According to r2SCAN+rVV10, the 2D heterostructure SiH/Bi2Se3 has an E_bind of 8.60 meV Å⁻², an interlayer spacing of 2.661 Å and an interface dipole energy of -0.031 eV.

According to r2SCAN+rVV10, Zn(0001) on Ta3N5(011) (pseudobrookite structure) (remark: this method failed its lab check) has a work of separation W_sep of 0.97 J m⁻² and a work of adhesion (capped at twice the metal surface energy) of 0.97 J m⁻².